First-principles data

ScTiN2 in P4/nmm was studied in r2SCAN+rVV10, for the best-conducting or the mean polarisation, where its ħω_p of the lowest plasmon (most conductive polarisation or polarisation average) equals 1.90 eV.
Bi$_3$TiO$_7$ in C222$_1$, orthorhombic was studied in r2SCAN, for the best-conducting or the mean polarisation (remark: above a zero of ε1 at 1.07 eV that is too damped to count), where its ħω_p of the lowest plasmon (most conductive polarisation or polarisation average) equals 10.78 eV.